{"formula": "a bilayer of GaSe-type Ga2SeTe (Se-Ga-Ga-Te from the bottom) in AbbA AccA stacking", "case": "sites lettered from the bottom, anions in capitals", "xc": "optB86b-vdW", "remark": "not checked against measurements", "electrostatic potential step (vacuum above minus below) [mV]": 709.4}
{"formula": "HfO2", "sg": "Pca21", "case": "Mg on Hf's site next to N on O's site, charge +2, spin 1/2, on the O site with 3 Hf at a mean 2.10 Å, about C1 symmetry, nucleus: N with 2 O at 1.34 to 1.36 Å, 1 Mg at 2.29 Å and 1 Hf at 2.31 Å, part of the defect and with the most spin", "xc": "r2SCAN on HSE06 geometries", "remark": "the electron may be partly the host's own", "quadrupole coupling eQVzz/h of ¹⁴N [MHz]": 4.72, "net spin on the atom (in its Voronoi cell) [electrons]": 0.579}
{"formula": "SiH3(NiPr2) adsorbed on bare rutile SnO2(110)", "case": "coverage 0.78 per nm², intact", "xc": "r2SCAN+rVV10", "remark": "at best metastable, as a reacted form is lower in r2SCAN+rVV10", "deformation energy of the surface [eV]": 0.17, "deformation energy of the adsorbate [eV]": 0.27, "interaction energy of the deformed adsorbate and surface [eV]": -1.95, "nonlocal dispersion term of the adsorption energy [eV]": -0.55}
{"formula": "amorphous phase of In-Ga-Zn-O with 3:2:1 cation stoichiometry", "case": "O atom (bonded to 1 In, 2 Ga and 1 Zn; 3.40 Å from the defect) at interstitial H (charge +1; as a hydroxyl; nearest metals Zn at 2.4 Å, In at 2.6 Å, Zn at 2.8 Å, Ga at 3.2 Å and Ga at 3.4 Å)", "xc": "HSE06 on r2SCAN geometries", "remark": "such values missed their lab check; a learned potential made the glass", "quadrupole coupling C_Q of ¹⁷O [MHz]": 2.46}
{"formula": "a-HfO2-coated a-In3GaZn2O8", "case": "Ga atom (bonded to 4 O at 1.85 to 1.89 Å and 1 F at 2.17 Å; bonded to the added F; 3.6 Å into the amorphous In3GaZn2O8 from the interface) at an O vacancy with added F (charge +1; 2.8 Å into the amorphous In3GaZn2O8 from the interface) in a stack", "xc": "r2SCAN ΔSCF on HSE06 geometries", "remark": "atoms' shifts narrowly missed their lab check; one small model of the interface", "core-level Ga 2p binding-energy shift (relative to the same atom without the defect) [eV]": 0.56}
{"formula": "CH3OH* → CH2OH* + H* on Ru(10-15) with 2.4 Me-amd per nm²", "case": "1.69 nm² cell, Me-amd: N,N'-dimethylacetamidinate", "xc": "harmonic transition-state theory on rev-vdW-DF2", "remark": "this method missed its lab check on clean surfaces' barriers; any barrier to entering the layer is left out", "log10 of the reaction probability per collision from the gas (300 °C, if the layer doesn't block it)": -2.7}
{"formula": "2H-WS2", "sg": "P63/mmc", "case": "N_S–C_S, 2H polytype, at the measured lattice, charge -1, C3v symmetry, local vibrational mode: the 2nd highest of 4, shared by the defect's C and N", "xc": "hybrid DFT (HSE06)", "harmonic wavenumber [cm-1]": 710}
{"formula": "Al7ScN8", "sg": "Cm", "case": "Mo_i, ordered alloy, chemical potentials referenced to the elemental phases", "xc": "hybrid DFT (HSE06)", "remark": "a lower state may be missing; a hybrid suits this metal reservoir poorly; not checked against measurements", "formation energy with Fermi level at valence band top (charge -3) [eV]": 23.69}
{"formula": "tetragonal SnO", "case": "Ta_Sn", "xc": "DD-RSH-CAM", "remark": "an unsure finite-size correction; spin-orbit coupling matters here, and is left out; less sure for a partly filled d or f shell; a charge may not be stable; the host's gap may be too wide; this method missed its lab check", "transition level above valence band (+2/+1) [eV]": 0.25}
{"formula": "amorphous oxide of In and Ga in the atomic ratio 2:1", "case": "O atom (bonded to 3 In; 3.07 Å from the defect) at interstitial H (charge +1; as a hydroxyl; nearest metals In at 2.5 Å, In at 2.5 Å, In at 2.6 Å, In at 2.9 Å and Ga at 3.0 Å)", "xc": "LAK on r2SCAN geometries", "remark": "such values missed their lab check; a learned potential made the glass", "quadrupole coupling C_Q of ¹⁷O [MHz]": 2.56}
{"formula": "antimonselite (Sb2Se3)", "case": "P_i", "xc": "r2SCAN+rVV10 with HSE06 band edges", "remark": "a lower state may be missing; a further charge may be stable", "highest stable charge [e]": 3, "lowest stable charge [e]": -1}
{"formula": "near-interface V_C at SiO2/4H-SiC(1-100)", "case": "2.0 Å into the 4H-SiC from interface 1, at a site bonded to 4 Si, Fermi level at the VBM of 4H-SiC, against graphite", "xc": "HISS", "remark": "one site in one model; the defect moves or rebonds away from this site; not checked against measurements", "formation energy (charge +1) [eV]": 2.64}
{"formula": "gaseous GeCl2I2", "case": "name: dichlorodiiodogermane", "xc": "G0W0@ωB97X-D3(BJ)//ωB97X-D3(BJ)", "remark": "not checked against measurements", "binding energy of occupied level 10 (counted from the highest, with levels of like energy grouped) [eV]": 21.8, "binding energy of occupied level 11 (counted from the highest, with levels of like energy grouped) [eV]": 22.4, "binding energy of occupied level 12 (counted from the highest, with levels of like energy grouped) [eV]": 25.3, "binding energy of occupied level 13 (counted from the highest, with levels of like energy grouped) [eV]": 26.1}
{"formula": "heavily tin-doped GaN (P63mc, 2.78% of the nitrogen replaced, 1.2×10²¹ dopant atoms/cm³)", "case": "neutral dopants on a regular lattice, r2SCAN cell of the dopant-free crystal, SOC off", "xc": "LAK on r2SCAN geometries", "remark": "not checked against measurements", "band velocity relative to the undoped band's (corrected for the array's band folding, valence band, at the level that one hole per dopant would reach)": 0.95, "spectral weight kept by the unfolded band (valence band, at the level that one hole per dopant would reach) [%]": 71, "share of the band on Sn (valence band, at the level that one hole per dopant would reach) [%]": 0.3, "share of the band on the replaced atom before doping (valence band, at the level that one hole per dopant would reach) [%]": 2.1}
{"formula": "amorphous phase of In-Ga-Zn-O with 2:1:3 cation stoichiometry", "case": "O atom (neighbours Ga at 1.85 Å (which has 4 O), In at 2.22 Å (5 O), In at 2.34 Å (6 O)), pristine, quenched model 1, 1 eV broadening, energies calibrated against the measured ZnO peak", "xc": "r2SCAN with a full core hole", "remark": "not checked against measurements; a learned potential made the glass", "peak cross-section of the O K-edge absorption (1st of 4 peaks) [Mb]": 0.86, "peak cross-section of the O K-edge absorption (2nd of 4 peaks) [Mb]": 0.86, "peak cross-section of the O K-edge absorption (3rd of 4 peaks) [Mb]": 0.94, "peak cross-section of the O K-edge absorption (4th of 4 peaks) [Mb]": 0.33}
{"formula": "pristine β-Ga2O3(010)", "case": "band of the umbrella of CH3 bonded to N (mixed with the antisymmetric deformation of CH3 bonded to Si; 2 modes per cell) at the reacting site after the step SiMe3(NMe2) → SiMe3* + NMe2*, cell covering 1.4 square nanometres", "xc": "DFT (PBEsol)", "remark": "such values missed their lab check in r2SCAN+rVV10; the product may have lower forms", "harmonic wavenumber (intensity-weighted mean) [cm-1]": 1394}
{"formula": "(V_O + 2H) defect near the interface of Si4O5N2 with the Si(001) substrate", "case": "distance from interface 1 into the amorphous Si4O5N2: 0.6 Å", "xc": "hybrid DFT (HSE06)", "remark": "one site in one model; this method missed its lab check", "isotropic Si-29 hyperfine coupling of the atom with the most spin (charge state +1) [MHz]": -1063.5}
{"formula": "Ta", "sg": "P42/mnm", "case": "bound vacancy–boron pair, energetically preferred Ta site, 10 Ta in the coordination shell of B", "xc": "DFT (r2SCAN)", "remark": "not checked against measurements", "binding energy of interstitial B to the vacancy (positive if they attract, without zero-point energy) [eV]": 1.79, "binding energy of interstitial B to the vacancy (positive if they attract, with zero-point energy) [eV]": 1.85}
{"formula": "WC", "sg": "P-6m2", "case": "Ar_i, other low-energy position, Ar in place of a host C pushed off-site, Ar neighbors W ×6 and C ×8, Ar offset 0.17 Å from the nearest regular C lattice site", "xc": "DFT (r2SCAN)", "remark": "rough, from a coarse k-mesh", "relaxation volume [Å³]": 21.0}
{"formula": "α-cristobalite SiO2(101) surface with 4.9 single silanol groups per nm²", "case": "band of the umbrella of CH3 bonded to Al (4 modes per cell) at the reacting site after the step O-SiMe3* + Al2Me6 → O-Al2Me5* + SiMe4 (earlier: SiMe3(NMe2) binds at O-H and loses NMe2 as HNMe2), cell covering 1.6 square nanometres", "xc": "rev-vdW-DF2", "remark": "not checked against measurements; the product may have lower forms", "infrared intensity (per cell, field normal to the surface) [km/mol]": 25}
{"formula": "hexagonal La2O3", "sg": "P-3m1", "case": "vanadium (V, which isn't a vacancy) on La's site, net spin 1 μB at charge +1 and 2 μB at charge 0", "xc": "HISS", "remark": "this method missed its lab check", "transition level above valence band (+1/0) [eV]": 3.17, "transition level below conduction band (+1/0) [eV]": 2.72}
{"formula": "amorphous oxide of In and Zn in the atomic ratio 2:1", "case": "H atom (neighbours In at 2.01 Å (which has 3 O), In at 2.04 Å (5 O); nearest O at 2.52 and 2.62 Å) at an O vacancy holding one H (charge -1; as H on metal; the missing O was bonded to 4 In; nearest metals In at 1.7 Å, In at 2.4 Å, In at 2.5 Å, In at 2.5 Å and Zn at 2.8 Å)", "xc": "HSE06 on r2SCAN geometries", "remark": "such values missed their lab check, which had only other elements; a learned potential made the glass; it may ionize in a larger cell; metals trap two of the electrons, and in HSE06 such forms are almost never as stable as charge +1; includes a lasting rearrangement of the glass", "quadrupole coupling C_Q of ²H [MHz]": 0.033, "field-gradient asymmetry η": 0.30}
{"formula": "amorphous In-Zn oxide (In:Zn = 1:2)", "case": "Zn atom (bonded to 4 O; 3.94 Å from the defect) at interstitial H (charge +1; as a hydroxyl; nearest metals Zn at 2.2 Å, Zn at 2.5 Å, In at 2.6 Å, In at 2.6 Å and In at 2.8 Å)", "xc": "LAK on r2SCAN geometries", "remark": "such values missed their lab check; a learned potential made the glass", "quadrupole coupling C_Q of ⁶⁷Zn [MHz]": 14.3}
{"formula": "P-4m2 phase of InAlP2 with zinc substituted for 3.12% of its aluminum atoms (3.4×10²⁰ dopants per cm³)", "case": "ordered alloy, periodically repeated neutral dopants, lattice constants fixed at the undoped r2SCAN values, no SOC", "xc": "LAK on r2SCAN geometries", "remark": "not checked against measurements", "Fermi level below the valence band edge (undoped host with as many holes in jellium) [eV]": 0.141}
{"formula": "near-interface oxygen vacancy in the a-Al2O3/ZnO(11-20) stack", "case": "z = 4.2 Å into a-Al2O3 (z = 0 at interface 2), bonding neighbors: 3 Al", "xc": "hybrid DFT (HSE06)", "remark": "one site in one model; one charge is only metastable; this method missed its lab check; includes rebonding", "vertical level above valence band of ZnO (charge 0 to +1) [eV]": 0.79, "relaxation energy after the vertical transition (charge 0 to +1) [eV]": 1.82, "mass-weighted displacement ΔQ between the charge states (+1/0) [amu^½ Å]": 4.2}
{"formula": "otherwise H-covered Ge(001) with a (2×1) reconstruction", "case": "reaction GeH3C4H9(g) → GeH2C4H9* + H* (dissociative adsorption) at the two atoms of one dimer (bare Ge and bare Ge), cell cross-section 2.56 nm² parallel to the surface", "xc": "HSE06-D3(BJ)//r2SCAN+rVV10", "remark": "r2SCAN+rVV10 missed its lab check on barriers", "activation barrier (from the adsorbed state) [eV]": 0.51, "transition-state energy (relative to the separated reactants) [eV]": -0.23, "reverse barrier [eV]": 1.94, "overall barrier (largest rise from any state to a later one) [eV]": 0.51}
{"formula": "a-GeO2", "case": "reaction Ge-O + HCl → Ge-Cl + H-O of one molecule with one Ge-O bond, local geometry of one site selected for a low transition state: Ge–O 1.75 Å, Ge–O–Ge 128°, 4 O nearest neighbours at the attacked Ge, 2 Ge at the leaving O", "xc": "PBE0-D3(BJ) on r2SCAN+rVV10 geometries", "remark": "a learned potential made the glass", "calculated gap of the cell at Γ (before the molecule comes) [eV]": 6.01, "calculated gap of the cell at Γ (with the molecule beside it, before it reacts) [eV]": 5.38, "calculated gap of the cell at Γ (in the product) [eV]": 5.89}
{"formula": "amorphous In-Ga oxide (In:Ga = 1:5)", "case": "O atom (bonded to 3 Ga at 1.86 to 1.88 Å) (the highest in coupling of 3 such), defect-free, quenched sample 4", "xc": "HSE06 on r2SCAN geometries", "remark": "such values missed their lab check; a learned potential made the glass", "quadrupole coupling C_Q of ¹⁷O [MHz]": 6.84}
{"formula": "reaction Ni(PF3)* → Ni* + PF3* on Ni-terminated δ-Ni2Si(100) (axes b < a < c) precovered with 8.6 SiCl per nm²", "case": "1.05 nm² of surface per periodic cell", "xc": "optB88-vdW//rev-vdW-DF2", "remark": "the same calculation in rev-vdW-DF2 missed its lab check on clean surfaces' barriers; the layer rearranges into a lower form than its reference; the layer has a lower arrangement that the search missed; the layer rearranges into a higher form than its reference, and a lower one may exist", "reverse activation barrier from the separately adsorbed products [eV]": 0.58}
{"formula": "reaction Ni(iPr-dad)2* + O* → Ni(CH3CH(CH3)NCHCHNC(CH3)CH3)(iPr-dad)* + OH* on Ni(111)", "case": "iPr-dad: 1,4-diisopropyl-1,4-diazabutadiene", "xc": "harmonic transition-state theory on RPBE//rev-vdW-DF2", "log10 of the forward rate constant in s⁻¹ (200 °C, per site at unit coverages)": 0.4, "log10 of the forward rate constant in s⁻¹ (300 °C, per site at unit coverages)": 2.6, "log10 of the forward rate constant in s⁻¹ (400 °C, per site at unit coverages)": 4.1}
{"formula": "breaking of the silicon-silicon bond in Si(SiH3)F2-SiH3 (a molecular model of silicon) by the HF2⁻ ion in water", "case": "with 4 extra explicit water molecules and 1 M etchant, via an associative route", "xc": "r2SCAN-D4/SMD//B3LYP-D4", "remark": "this method missed its lab check", "Gibbs energy of the product complex relative to the separated reactants (25 °C) [kJ/mol]": -130.0}
{"formula": "reaction Mo(CH2CHCH2)Cp(CO)2* → Mo(CH2CCH2)Cp(CO)2* + H* on Mo(321) precovered with 1.8 CH2CHCH2 per nm²", "case": "1.67 nm² of surface per periodic cell", "xc": "RPBE//rev-vdW-DF2", "remark": "the layer rearranges into a higher form than its reference, and a lower one may exist; the search may have missed a lower arrangement of the layer", "energy of the transition state relative to the gas-phase reactant [eV]": -0.21}